Calculated properties

With PBEsol ΔSCF on r2SCAN+rVV10 geometries, we obtain for a surface Al atom (bonded to 3 N, and to O of the adsorbate; 1.8 Å below the adsorbate-free surface's top heavy atom) beside intact adsorbed H2O on (0001) surface of AlN with three fluorine atoms for every four outermost aluminum atoms (coverage = 1.00/nm2) (remark: its lab check passed, but had no case like this; the slab has an unscreened polarization field; the slab's own field lowers the top's lines by roughly 0.55 eV against the substrate's; a bond of the surface opens) an Al 2p3/2 binding energy shift relative to the substrate peak of 0.27 eV.
Calculations on the Fe_Al defect in rhombohedral perovskite LaAlO3 (spin magnetic moments of 4 and 5 μB in charge states +1 and 0, respectively) with HISS (remark: such values missed their lab check) yield an emission FWHM at 0 K for electron capture in charge state +1 of 0.69 eV.
With G0W0@r2SCAN + r2SCAN relaxation energies, we obtain for the Au_i defect in rutile MgF2 (remark: a lower state may be missing; spin-orbit coupling matters here, and is left out; less sure for a partly filled d or f shell; an unsure finite-size correction; the carriers may be the host's own; a charge may not be stable; the host's gap may be too narrow; the guest may have taken a host atom's site; not converged with the cell's size; not checked against measurements) a trap level Et − Ev (3+/2+) of 2.21 eV.
With HSE06 hybrid DFT, we obtain for Ge_Al-N_O in corundum (Al2O3) (charge +1, spin 1/2, about C1 symmetry, nucleus: N with 1 Ge at 1.85 Å and 3 Al at 1.92 to 2.10 Å, part of the defect and with the most spin) a smallest-magnitude principal value of the ¹⁴N hyperfine tensor of -15.7 MHz, a ¹⁴N principal hyperfine coupling constant (middle by magnitude) of -16.4 MHz, a largest-magnitude principal component of the nitrogen-14 hyperfine interaction of 100 MHz and a core polarisation term of the ¹⁴N isotropic HFCC of -38.3 MHz.
With GGA-PBEsol, we obtain for polar orthorhombic (Pca21) HfO2 with Al on 3.12% of the cation sites, Y on 3.12% of the cation sites and compensating vacancies on 1.56% of the O sites (stress-free, one quasi-random Hf30AlYO63 cell) (remark: not checked against measurements) a cell parameter a of 5.234 angstrom, a b lattice parameter of 5.026 angstrom and a c-axis lattice constant of 5.059 angstrom.
Calculations on the etch step (*Si)2SiBr2 + Cl(g) → (*Si)SiBr2Cl + *Si• (Cl• breaking the Si-Si back bond; once the site has reacted with 1 Br2) on Br-terminated Si(100)-(2×1), one Br per dimer atom (cell area 1.18 nm²) with r2SCAN+rVV10 (remark: this method missed its lab check on barriers; includes the strain of a crowded layer; its electronic state is in doubt; one ligand starts as a bridge to another atom; other bonds change too; semilocal DFT tends to lower or remove radicals' barriers) yield an Ea from the adsorbed state of 0.34 eV and a transition-state energy relative to the final state, ETS − EFS of 1.94 eV.
With rev-vdW-DF2, we obtain for C on an outer site of N in free-standing monolayer MoSi2N4 (remark: depends on the cell's size; not checked against measurements) a formation energy when neutral (from graphite and N2 gas) of 3.33 eV.
With r2SCAN on HSE06 geometries, we obtain for the Ag_Ga defect in alpha-GaN (q = 0, S = 1, approx. Cs point group) a total silver spin population of 0.45 electrons, a total gallium spin population of 0.00 electrons and a total nitrogen spin population of 1.55 electrons.